First-principles data

formula, symmetry, theory, remark, result, experiment
Cr4OF11, P2, r²SCAN+U, -, other spins edge below the valence band top 2.04 eV; other spins edge above the conduction band bottom 2.33 eV, -
SmRu2P2, No. 139, DFT (r2SCAN), -, formation energy -1.1 eV/atom, -
FeNi6Cu, No. 187, DFT (r2SCAN), -, calculated band gap 0.0 eV, -
Ba3MnS5, No. 140, r²SCAN+rVV10, -, elastic constant (C11) 69.4 GPa; elastic constant (C12) 26.9 GPa; elastic constant (C13) 33.7 GPa; elastic constant (C33) 74.5 GPa; elastic constant (C44) 28.7 GPa; elastic constant (C66) 28.3 GPa, -
Mg3MnRh4, No. 47, DFT (r2SCAN), -, formation energy -0.5 eV/atom, -
CaEuFeNbO6, F-43m, r²SCAN+U, -, mean spins with what they induce (Eu) 6.98 μB; mean spins with what they induce (Fe) 4.96 μB, -
frolovite (calcium metaborate tetrahydrate), -, r²SCAN+rVV10 shifted to the HSE06 gap, -, refractive index at long wavelengths 1.57; electronic permittivity 2.48; refractive index at 589 nm 1.58; birefringence at long wavelengths 0.030; birefringence at 589 nm 0.031; Abbe number 93, "refractive index = 1.572 (frolovite, at 589 nm)"
HoAuAl, Pnma, DFT (r2SCAN), -, mean Bader basin volume (Ho) 16.5 Å³; mean Bader basin volume (Au) 33.6 Å³; mean Bader basin volume (Al) 11.0 Å³, -
Te2Se, P-3m1, hybrid DFT (HSE06), -, calculated band gap with spin-orbit coupling 0.00 eV, -
TmScO2Se, No. 11, DFT (r2SCAN), -, formation energy -3.4 eV/atom, -
Mn2RhPd9, No. 123, DFT (r2SCAN), "metallic, and in good metals electrons carry most of the heat", bulk over shear modulus 2.61; longitudinal sound speed 4.91 km/s; transverse sound speed 2.47 km/s; mean sound speed 2.77 km/s; Debye temperature 336 K; minimum lattice thermal conductivity 0.91 W/(m K), -
HgZr2Br4, No. 12, r²SCAN+rVV10, -, nearest neighbours (Zr–Br) 2.75 Å; nearest neighbours (Hg–Hg) 3.46 Å, -
quaternary Heusler TiFeCoSn, -, DFT (r2SCAN), -, colour CIELAB (L*) 75; colour CIELAB (a*) 1; colour CIELAB (b*) -5; colour CIELAB (C*) 5, -
BaSbP, No. 11, r²SCAN+rVV10, -, "electrons per atom (filled shells, P 3p) 4.1; band centre from the Fermi level (filled shells, P 3p) -3.00 eV", -
TaNbIr6, No. 123, DFT (r2SCAN), -, "electrons per atom (filled shells, Ta 5d) 3.8; band centre from the Fermi level (filled shells, Ta 5d) -3.93 eV; electrons per atom (filled shells, Nb 4d) 4.1; band centre from the Fermi level (filled shells, Nb 4d) -3.83 eV; electrons per atom (filled shells, Ir 5d) 7.9; band centre from the Fermi level (filled shells, Ir 5d) -3.65 eV", -
LaC2AtO6, No. 15, DFT (r2SCAN), -, field gradient Vzz (At) 466 ×10²¹ V/m²; field gradient's asymmetry (At) 0.00, -
C3H10CdNO7P, No. 9, r²SCAN+rVV10, -, "electrons per atom (filled shells, C 2p) 2.6; band centre from the valence band top (filled shells, C 2p) -5.06 eV; electrons per atom (filled shells, P 3p) 1.3; band centre from the valence band top (filled shells, P 3p) -4.75 eV; electrons per atom (filled shells, O 2p) 5.0; band centre from the valence band top (filled shells, O 2p) -2.65 eV", -
bismuth trichloride, No. 62, hybrid DFT (HSE06), -, calculated band gap 4.3 eV, -
Ni3Bi2, No. 164, r²SCAN+rVV10, -, colour CIELAB (L*) 78; colour CIELAB (a*) 1; colour CIELAB (b*) 5; colour CIELAB (C*) 5, -
Sr2PdIn6, No. 164, DFT (r2SCAN), -, plasma frequency 4.77 eV; rms Fermi velocity 6.96 ×10⁵ m/s; resistivity times mean free path 15.6 ×10⁻¹⁶ Ω m²; lowest plasma frequency 4.53 eV; highest plasma frequency 4.88 eV; resistivity times mean free path along best axis 14.9 ×10⁻¹⁶ Ω m², -
CaNiP4O12, No. 15, r²SCAN+U, -, volume 13 Å³/atom, -
WNi5Ir6, No. 71, DFT (r2SCAN), -, plasma frequency 4.15 eV; rms Fermi velocity 3.20 ×10⁵ m/s; resistivity times mean free path 9.92 ×10⁻¹⁶ Ω m²; lowest plasma frequency 3.83 eV; highest plasma frequency 4.47 eV; resistivity times mean free path along best axis 8.52 ×10⁻¹⁶ Ω m², -
TiNb3Sn2B2, No. 156, DFT (r2SCAN), -, interband ε2 (0.5 eV) 33; interband ε2 (0.75 eV) 33; interband ε2 (1 eV) 29; interband ε2 (1.25 eV) 23; interband ε2 (1.5 eV) 18; interband ε2 (2 eV) 16, -
Mg6Ni2In, No. 71, DFT (r2SCAN), -, bulk modulus 50 GPa, -